Calculated properties

PBEsol predicts that the (101̄1) face of Sn₃As₂S₆ (space group P3̄, trigonal) (13.2 Å film) has an IP of 4.61 eV.